Task: estimate the transition-state theory on r2SCAN+rVV10 (no better than guessing on published processes) result for the initial uptake of Mo(CO)6 after the inhibitor acetylacetone (enol) (100 Pa; a layer with a one-molecule gap in each cell wherever it stays) on W(110) (bare) against a-Si3N4 terminated by NH2 at 4.3 per nm² and NH at 4.3 per nm² (precursor gas at 10 Pa) (remark: this method missed its lab check on sticking probabilities; first steps on ideal surfaces, not a film's selectivity; one patch of a glass that a learned potential made; the slab has a lower form; this approach missed its lab check on selectivity; uptake on W(110) may be too high).
Answer: log10 of the uptake rate ratio of W(110) to Si3N4 at 150 °C 11.8, log10 of the uptake rate ratio of W(110) to Si3N4 at 250 °C 10.3 and log10 of the uptake rate ratio of W(110) to Si3N4 at 350 °C 9.3